{"formula": "Cu on an Al site at the Σ9 (221)[1-10] symmetric tilt grain boundary of CsCl-structured RuAl", "case": "substituting on the most open Al site, one solute atom per 0.80 nm²", "xc": "r2SCAN", "remark": "not checked against measurements", "impurity segregation energy with respect to a substitutional lattice site in bulk RuAl (negative if bound) [eV]": -0.28}